DFT results

Calculations on a surface Ru atom (bonded to 6 Al and 4 Ru, and to Br of the adsorbate; 0.1 Å above the adsorbate-free surface's top heavy atom; one of 2 alike) beside intact adsorbed SiBr4 on bare RuAl (110) substrate (areal coverage of 1.00 per square nanometer) with RPBE ΔSCF on r2SCAN+rVV10 geometries (remark: its lab check passed, but had no case like this; at best metastable, as a reacted form is lower) yield a Ru 3d5/2 relative binding energy (substrate line set to zero) of 0.01 eV.